Simulation summary

Compound & Symmetry & System & Functional & Result & measured \\
\hline
lead selenide PbSe & - & ultrathin sheet & rev-vdW-DF2 & computed bandgap energy 1.90 eV & - \\
ordered Mg₀.₂₅Cd₀.₂₅Zn₀.₅Te & P3m1 & 2/2 superlattice & PBEsol & atomic volume 30.6 Å³ per atom & - \\
HfSi2C3 & P63mc & - & PBEsol & electron effective mass m* 0.66 m_e & - \\
NbMoTiVSi₄ & Pmm2 & 1/1 superlattice & PBEsol & mean interatomic distance between molybdenum and its 10 nearest neighbouring atoms 2.702 Å & - \\
Mg2ZnCdHg2Te6 & Pmm2 & 1 + 1 superlattice & PET-OMAD-S (machine-learned potential) & enthalpy of formation -0.44 eV atom⁻¹ & - \\
intermetallic Ti₂CoCu & P4/nmm & - & PBE & net magnetic moment μ 0.27 Bohr magnetons per atom & - \\
cubic AlP & - & - & PBEsol & empirical Vickers hardness estimate 6.871 GPa; polycrystalline P-wave velocity 7.934 km s⁻¹; vt (polycrystal) 4.407 km s⁻¹; Debye temperature ΘD from the average sound velocity 533.6 K & Vickers hardness = 9.4 GPa (zincblende), Debye temperature = 687 K (300 K) \\
ordered ThNBr₀.₅Cl₀.₅ & P2₁/m & 2/2 superlattice & PET-MAD-S 1.6 (machine-learned potential) & VRH shear modulus G 41.23 GPa; isotropic Young's modulus in the Voigt–Reuss–Hill (VRH) scheme 101.7 GPa; Hill-averaged Poisson ratio 0.234; polycrystalline P-wave velocity 3.812 km s⁻¹; vt (polycrystal) 2.247 km s⁻¹; Debye temperature ΘD from the average sound velocity 270.5 K & - \\